With DFT-PBEsol, we obtain for VPt₄Si₅ (space group P3m1) (+2.4% (0001) biaxial strain, out-of-plane dimension fixed) an electronic density of states near the Fermi level (within about 0.2 eV) of 0.392 states/eV per atom, a ΔE vs. the undeformed cell of 20.96 meV/atom and a mean in-plane stress σ∥ (positive = tensile) of 8.307 GPa.
Calculations on Cu2CoI4 (space group Fmm2) (+2.25% biaxial strain in the (001) plane) with DFT-r2SCAN yield a net magnetization of 0.00 Bohr magnetons per atom.
Calculations on TaMo₃S₂Se₄Te₂ (space group P3m1) with DFT-PBEsol yield an electronic density of states near the Fermi level (within about 0.4 eV) of 0.273 states/eV per atom.
Calculations on VRh (space group Cmmm) (-2.25% [010] uniaxial strain, lateral dimensions fixed) with vdW-DF3-opt2 yield an electronic density of states near the Fermi level (within about 0.2 eV) of 0.777 states/eV per atom and a mean Fermi speed of 2.761 10⁵ m/s.